{"compound": "oxygen-vacancy–fluorine complex near the interface of an amorphous ZrO2 film on amorphous Al2O3", "system": "depth in a-ZrO2 = 0.6 Å, relative to interface 1", "method": "HSE06", "remark": "one site in one model; shallow levels aren't counted", "q for E_VBM ≤ EF ≤ E_CBM in a-ZrO2 [e]": 1}